Computed values

Task: estimate the r2SCAN result for Sr2MgAg4Ge3 (P-4m2).
Answer: states at the Fermi level 0.44 per eV per atom

Task: estimate the r2SCAN result for Ti6ZnSn (Pm-3).
Answer: net magnetic moment 0.0 μB/atom